Crystal; Method; Remark; Result
Fm-3m Cu(111) on P212121 BeO2H2(101); r2SCAN+rVV10; this method failed a lab check: work of separation; separation work 0.508 J m-2
BeSe(110)/tetragonal BaTiO₃(100), coincidence cell 2; r2SCAN+rVV10; -; "separation work 0.664 J m-2; shortest distance across the interface 1.52 Å; interface dipole 0.952 eV"
P42/mnm ZnF2(110) on P212121 BeO2H2(001); r2SCAN+rVV10; -; "separation work 1.43 J m-2; shortest distance across the interface 1.55 Å; interface dipole 1.00 eV"
Fm-3m Ir(110) on P-3m1 SrMg2Sb2(10-11), fit 2; r2SCAN+rVV10; this method failed a lab check: work of separation; separation work 2.78 J m-2
BaF₂(110)/Si₃Ge(112) [diamond structure (110)]; r2SCAN+rVV10; -; "separation work 0.664 J m-2; shortest distance across the interface 1.68 Å; interface dipole -2.76 eV"
Zn₃Mo₂O₉(001)/rhombohedral InSe(0001); r2SCAN+rVV10; -; "separation work 0.322 J m-2; shortest distance across the interface 2.86 Å; interface dipole 0.530 eV"
R-3c AlF3(01-12) on P63mc AlN(10-10); r2SCAN+rVV10; -; "separation work 1.38 J m-2; shortest distance across the interface 1.75 Å; interface dipole 2.26 eV"
Fm-3m GeTe(110) on Ama2 Sr2SnS4(100); r2SCAN+rVV10; -; "separation work 0.469 J m-2; shortest distance across the interface 2.47 Å; interface dipole 1.36 eV"